{"compound": "Sb₄S₃Te₃", "space_group": "P2/m", "method": "LDA (VWN)", "calculated bandgap [eV]": 0.00}
{"compound": "W4Se7Te", "space_group": "P3m1", "system": "+3% biaxial strain in the (0001) plane", "method": "PBE+D3(BJ)", "calculated bandgap [eV]": 0.37}
{"compound": "Hf₂P", "space_group": "P-62m", "system": "under biaxial strain of -1.5% in the (0001) plane", "method": "DFT (PBEsol)", "calculated bandgap [eV]": 0.00}
{"compound": "GePb₃C₄", "space_group": "R3m", "system": "external pressure of 15 GPa", "method": "DFT (PBE)", "calculated bandgap [eV]": 0.00}
{"compound": "CaTa₂O₆", "space_group": "P4₂/mnm", "system": "biaxially strained by +2.4% in the (100) plane, cell otherwise fixed", "method": "PBE0@PBE", "calculated bandgap [eV]": 4.89, "experiment": "unstrained CaTa2O6 (phase not stated): band gap = 4.0 eV"}
{"compound": "Au₂Cu₂In₃Sn", "space_group": "Pmm2", "method": "DFT (PBEsol)", "calculated bandgap [eV]": 0.00}
{"compound": "hexagonal Rb3Sb", "space_group": "P63/mmc", "system": "+2.4% biaxial strain in the (0001) plane", "method": "DFT (PBEsol)", "remark": "doubtful: the gap is so narrow that the bands may be crossed or inverted", "calculated bandgap [eV]": 0.09, "experiment": "unstrained Rb3Sb (β, cubic): band gap = 1.0 eV"}
{"compound": "PbB2GeO6", "space_group": "R-3", "method": "DFT (r2SCAN)", "calculated bandgap [eV]": 4.36}